Simulation summary

Q: What does LAK with a full core hole on r2SCAN geometries give for an O atom (neighbours In at 2.14 Å (which has 6 O), In at 2.15 Å (7 O), In at 2.19 Å (6 O), In at 2.26 Å (5 O)) in amorphous In-Zn oxide (In:Zn = 5:1) (defect-free, quenched sample 6, 1 eV broadening, energy scale calibrated to ZnO's measured peak) (remark: such values missed their lab check; a learned potential made the glass)?
A: The leading-edge position of the O K-edge XAS at σ_abs = 0.25 Mb is 531.80 eV, the centroid energy of the O K-edge absorption spectrum between 528 and 548 eV is 538.22 eV, the O K-edge XANES peak energy (peak 1 of 2) is 533.3 eV and the O K-edge XAS peak position (peak 2 of 2) is 537.3 eV.